Formula & Symmetry & System & Theory & Remark & Computed smallest direct gap [eV] & experiment \\
\hline
rock-salt barium telluride & - & +1.5% strain along [001], no Poisson relaxation & GW (G0W0 from PBE) & - & 2.884 & - \\
2H-CuInO2 & P63/mmc & - & LAK & - & 1.449 & - \\
Sc₂InN₃ & I4/mmm & biaxially strained by +1.5% in the (001) plane, cell otherwise fixed & PBE0 & - & 2.368 & - \\
Al₃P₂Sb & I4̄m2 & - & WC & - & 1.121 & - \\
InScN₂ & P4̄m2 & keeping the InGaN₂ lattice & PBE0 & - & 4.165 & - \\
GaAlPSb & Pmm2 & -2.4% axial strain in the [010] direction & DFT (PBE) & doubtful: the gap is so narrow that the bands may be crossed or inverted & 0.238 & - \\
Cd₂SSe & P6̄m2 & - & rSCAN & - & 0.672 & - \\
rock-salt barium sulfide & - & under biaxial strain of +1% in the (001) plane & DFT (PBEsol) & - & 2.108 & unstrained BaS (NaCl type, Fm-3m): smallest direct gap = 3.94 eV (single crystal, 2 K, direct gap at X point) \\
Sc₂GaN₃ & P3̄m1 & - & PBEsol+SOC & - & 1.949 & - \\
rock-salt SrSe & Fm-3m & +6.75% shear strain between [001] and [110] & DFT (PBE) & - & 2.569 & unstrained SrSe (NaCl structure, Fm-3m): smallest direct gap = 4.47 eV (2 K, at X) \\
TiSi₂C₃ & P3m1 & under biaxial strain of +0.75% in the (0001) plane & HSE06 hybrid DFT & - & 2.152 & - \\
LiZnP & F-43m & - & HSE06@PBE & - & 2.620 & - \\